BaSbO2Br (Cmcm, No. 63), (130)-oriented surface; r2SCAN+rVV10; specific surface energy: 0.47 J/m^2
Fe2MnAl (I4/mmm), (001) surface; r2SCAN meta-GGA; specific surface energy: 2.26 J/m^2
MgIn10O16 (R3m, No. 160), (0001)-oriented surface; r2SCAN meta-GGA; specific surface energy: 0.78 J/m^2
NiGeO3 (R-3, No. 148), (10-17)-oriented surface; r2SCAN meta-GGA; specific surface energy: 1.24 J/m^2
LaIr2O6 (P-31m, No. 162), (0001)-oriented surface; r2SCAN meta-GGA (remark: may be polar); specific surface energy: 1.09 J/m^2
monocalcium aluminate (CaAl2O4) (P21, No. 4), (100)-oriented surface; r2SCAN meta-GGA; specific surface energy: 1.39 J/m^2
Li2Ni3Zn4 (P-3m1, No. 164), (11-20)-oriented surface, spin polarisation off; r2SCAN meta-GGA; specific surface energy: 1.33 J/m^2
Cu3Zn2Al (Cmmm), (010) surface; r2SCAN meta-GGA; specific surface energy: 1.35 J/m^2
DyTiFe5Co6 (Imm2), (031) surface; r2SCAN meta-GGA; specific surface energy: 2.32 J/m^2
TlICl4 (Fddd), (010) surface; r2SCAN meta-GGA; specific surface energy: 0.07 J/m^2
Cu2ZnSnSe2S2 (Pmn21, No. 31), (110)-oriented surface; r2SCAN meta-GGA; specific surface energy: 0.29 J/m^2
MnAs2O6 (P-31m, No. 162), (10-11)-oriented surface; r2SCAN+U; specific surface energy: 0.96 J/m^2